DFT results

HSE06 run on K2RhGaH6 (space group Fm-3m) finished: net spin moment = 0.00 μ_B/atom